Simulation summary

Q: What does r²SCAN + spin-orbit coupling + Boltzmann transport with a constant relaxation time give for La2PI2 (P-3m1, #164) (r2SCAN lattice parameters and atomic positions) (remark: the same calculation in r2SCAN missed its lab check on Hall coefficients for a constant mean free path; without dispersion, so weakly bound layers or chains may lie too far apart; so anisotropic that a polycrystal's value can lie far from the mean; numerically unsure, as it hardly conducts in one direction)?
A: The ordinary weak-field Hall coefficient at 295 K (negative if electron-like) (field along a) is -4.03 ×10⁻¹⁰ m³/C, the ordinary weak-field Hall coefficient at 295 K (negative if electron-like) (field along c) is -8.57 ×10⁻¹⁰ m³/C and the ordinary weak-field Hall coefficient at 295 K (negative if electron-like) (averaged over directions) is -5.54 ×10⁻¹⁰ m³/C.

Q: What does r²SCAN + spin-orbit coupling + Boltzmann transport with a constant mean free path give for LuB2C (Pbam, #55) (r²SCAN geometry, c < a < b setting) (remark: the same calculation in r2SCAN missed its lab check; so anisotropic that a polycrystal's value can lie far from the mean)?
A: The ordinary weak-field Hall coefficient at 295 K (negative if electron-like) (field along a) is -1.11 ×10⁻¹⁰ m³/C, the ordinary weak-field Hall coefficient at 295 K (negative if electron-like) (field along b) is -0.043 ×10⁻¹⁰ m³/C, the ordinary weak-field Hall coefficient at 295 K (negative if electron-like) (field along c) is 1.19 ×10⁻¹⁰ m³/C and the ordinary weak-field Hall coefficient at 295 K (negative if electron-like) (averaged over directions) is 0.012 ×10⁻¹⁰ m³/C.

Q: What does r²SCAN + Boltzmann transport with a constant mean free path give for SnTa3S6 (P63/mcm, #193) (r2SCAN lattice parameters and atomic positions) (remark: this method missed its lab check; so anisotropic that a polycrystal's value can lie far from the mean)?
A: The ordinary weak-field Hall coefficient at 295 K (negative if electron-like) (field along a) is 10.2 ×10⁻¹⁰ m³/C, the ordinary weak-field Hall coefficient at 295 K (negative if electron-like) (field along c) is 15.6 ×10⁻¹⁰ m³/C and the ordinary weak-field Hall coefficient at 295 K (negative if electron-like) (averaged over directions) is 12.0 ×10⁻¹⁰ m³/C.

Task: estimate the HSE06 + Boltzmann transport with a constant mean free path result for Ru9Zn7Sb8 (Fm-3m) (r2SCAN structure) (remark: the same calculation in r2SCAN missed its lab check; the mean Hall coefficient's sign depends on the scattering that is assumed).
Answer: ordinary weak-field Hall coefficient at 295 K (negative if electron-like) -2.80 ×10⁻¹⁰ m³/C

Q: What does r²SCAN + Boltzmann transport with electron-phonon scattering give for D022 NbPd3 (I4/mmm) (remark: this method missed its lab check on Hall coefficients for a constant mean free path)?
A: The ordinary weak-field Hall coefficient at 295 K (negative if electron-like) (field along a) is 4.42 ×10⁻¹⁰ m³/C, the ordinary weak-field Hall coefficient at 295 K (negative if electron-like) (field along c) is 4.66 ×10⁻¹⁰ m³/C, the ordinary weak-field Hall coefficient at 295 K (negative if electron-like) (averaged over directions) is 4.50 ×10⁻¹⁰ m³/C and the phonon-limited Hall mobility at 295 K (from the means over directions) is 34 cm²/(V s).

Task: estimate the PBEsol + Boltzmann transport with a constant mean free path result for MnP-type RhSi (r2SCAN-relaxed structure, b < a < c) (remark: the same calculation in r2SCAN missed its lab check; the mean Hall coefficient's sign depends on the scattering that is assumed; so anisotropic that a polycrystal's value can lie far from the mean).
Answer: ordinary weak-field Hall coefficient at 295 K (negative if electron-like) (field along a) 1.80 ×10⁻¹⁰ m³/C, ordinary weak-field Hall coefficient at 295 K (negative if electron-like) (field along b) -1.54 ×10⁻¹⁰ m³/C, ordinary weak-field Hall coefficient at 295 K (negative if electron-like) (field along c) -3.39 ×10⁻¹⁰ m³/C and ordinary weak-field Hall coefficient at 295 K (negative if electron-like) (averaged over directions) -1.04 ×10⁻¹⁰ m³/C

Task: estimate the r²SCAN + spin-orbit coupling + Boltzmann transport with a constant mean free path result for HfGeTe (P4/nmm, #129) (r2SCAN lattice parameters and atomic positions) (remark: the same calculation in r2SCAN missed its lab check; so anisotropic that a polycrystal's value can lie far from the mean).
Answer: ordinary weak-field Hall coefficient at 295 K (negative if electron-like) (field along a) -13.3 ×10⁻¹⁰ m³/C, ordinary weak-field Hall coefficient at 295 K (negative if electron-like) (field along c) 0.910 ×10⁻¹⁰ m³/C and ordinary weak-field Hall coefficient at 295 K (negative if electron-like) (averaged over directions) -8.58 ×10⁻¹⁰ m³/C

Q: What does PBEsol + Boltzmann transport with a constant relaxation time give for IrIn3 (Pnma, #62) (r²SCAN geometry, c < a < b setting) (remark: the same calculation in r2SCAN missed its lab check on Hall coefficients for a constant mean free path)?
A: The ordinary weak-field Hall coefficient at 295 K (negative if electron-like) (field along a) is 2.48 ×10⁻¹⁰ m³/C, the ordinary weak-field Hall coefficient at 295 K (negative if electron-like) (field along b) is 2.73 ×10⁻¹⁰ m³/C, the ordinary weak-field Hall coefficient at 295 K (negative if electron-like) (field along c) is 4.84 ×10⁻¹⁰ m³/C and the ordinary weak-field Hall coefficient at 295 K (negative if electron-like) (averaged over directions) is 3.35 ×10⁻¹⁰ m³/C.

Q: What does r²SCAN + spin-orbit coupling + Boltzmann transport with a constant relaxation time give for BaPdGe3 (I4mm) (r2SCAN structure) (remark: the same calculation in r2SCAN missed its lab check on Hall coefficients for a constant mean free path; the mean Hall coefficient's sign depends on the scattering that is assumed)?
A: The ordinary weak-field Hall coefficient at 295 K (negative if electron-like) (field along a) is 2.13 ×10⁻¹⁰ m³/C, the ordinary weak-field Hall coefficient at 295 K (negative if electron-like) (field along c) is 2.98 ×10⁻¹⁰ m³/C and the ordinary weak-field Hall coefficient at 295 K (negative if electron-like) (averaged over directions) is 2.42 ×10⁻¹⁰ m³/C.

Task: estimate the r²SCAN + spin-orbit coupling + Boltzmann transport with a constant relaxation time result for YNi4B (P6/mmm, #191) (r2SCAN lattice parameters and atomic positions) (remark: the same calculation in r2SCAN missed its lab check on Hall coefficients for a constant mean free path; a component's sign depends on the scattering that is assumed; so anisotropic that a polycrystal's value can lie far from the mean).
Answer: ordinary weak-field Hall coefficient at 295 K (negative if electron-like) (field along a) 2.44 ×10⁻¹⁰ m³/C, ordinary weak-field Hall coefficient at 295 K (negative if electron-like) (field along c) 2.80 ×10⁻¹⁰ m³/C and ordinary weak-field Hall coefficient at 295 K (negative if electron-like) (averaged over directions) 2.56 ×10⁻¹⁰ m³/C

Task: estimate the HSE06 + Boltzmann transport with a constant mean free path result for pyrite CuS2 (r2SCAN lattice parameters and atomic positions) (remark: the same calculation in r2SCAN missed its lab check).
Answer: ordinary weak-field Hall coefficient at 295 K (negative if electron-like) 1.95 ×10⁻¹⁰ m³/C

Q: What does PBEsol + Boltzmann transport with a constant relaxation time give for Y2B3C2 (Cmmm, #65) (r2SCAN-optimized geometry with lattice parameters a < c < b) (remark: the same calculation in r2SCAN missed its lab check on Hall coefficients for a constant mean free path; a component's sign depends on the scattering that is assumed)?
A: The ordinary weak-field Hall coefficient at 295 K (negative if electron-like) (field along a) is 1.02 ×10⁻¹⁰ m³/C, the ordinary weak-field Hall coefficient at 295 K (negative if electron-like) (field along b) is -0.814 ×10⁻¹⁰ m³/C, the ordinary weak-field Hall coefficient at 295 K (negative if electron-like) (field along c) is 4.00 ×10⁻¹⁰ m³/C and the ordinary weak-field Hall coefficient at 295 K (negative if electron-like) (averaged over directions) is 1.40 ×10⁻¹⁰ m³/C.

Q: What does r²SCAN + Boltzmann transport with a constant mean free path give for TaNiAs (Pnma, #62) (r2SCAN-relaxed structure, b < a < c) (remark: this method missed its lab check; a component's sign depends on the scattering that is assumed; the bands' parts of the mean Hall coefficient nearly cancel, so unequal scattering could change even its sign)?
A: The ordinary weak-field Hall coefficient at 295 K (negative if electron-like) (field along a) is 16.7 ×10⁻¹⁰ m³/C, the ordinary weak-field Hall coefficient at 295 K (negative if electron-like) (field along b) is 52.5 ×10⁻¹⁰ m³/C, the ordinary weak-field Hall coefficient at 295 K (negative if electron-like) (field along c) is 2.93 ×10⁻¹⁰ m³/C and the ordinary weak-field Hall coefficient at 295 K (negative if electron-like) (averaged over directions) is 24.1 ×10⁻¹⁰ m³/C.

Q: What does LAK + Boltzmann transport with a constant relaxation time give for Ta2Be17 (R-3m, #166) (r2SCAN lattice parameters and atomic positions) (remark: the same calculation in r2SCAN missed its lab check on Hall coefficients for a constant mean free path)?
A: The ordinary weak-field Hall coefficient at 295 K (negative if electron-like) (field along a) is 5.05 ×10⁻¹⁰ m³/C, the ordinary weak-field Hall coefficient at 295 K (negative if electron-like) (field along c) is 1.00 ×10⁻¹⁰ m³/C and the ordinary weak-field Hall coefficient at 295 K (negative if electron-like) (averaged over directions) is 3.70 ×10⁻¹⁰ m³/C.

Q: What does PBEsol + Boltzmann transport with a constant relaxation time give for C14 MgZn2 (r2SCAN lattice parameters and atomic positions) (remark: the same calculation in r2SCAN missed its lab check on Hall coefficients for a constant mean free path; a component's sign depends on the scattering that is assumed)?
A: The ordinary weak-field Hall coefficient at 295 K (negative if electron-like) (field along a) is 6.66 ×10⁻¹⁰ m³/C, the ordinary weak-field Hall coefficient at 295 K (negative if electron-like) (field along c) is 2.53 ×10⁻¹⁰ m³/C and the ordinary weak-field Hall coefficient at 295 K (negative if electron-like) (averaged over directions) is 5.28 ×10⁻¹⁰ m³/C.

Task: estimate the PBEsol + Boltzmann transport with a constant mean free path result for TiP-type HfAs (r2SCAN lattice parameters and atomic positions) (remark: the same calculation in r2SCAN missed its lab check).
Answer: ordinary weak-field Hall coefficient at 295 K (negative if electron-like) (field along a) -12.8 ×10⁻¹⁰ m³/C, ordinary weak-field Hall coefficient at 295 K (negative if electron-like) (field along c) -9.82 ×10⁻¹⁰ m³/C and ordinary weak-field Hall coefficient at 295 K (negative if electron-like) (averaged over directions) -11.8 ×10⁻¹⁰ m³/C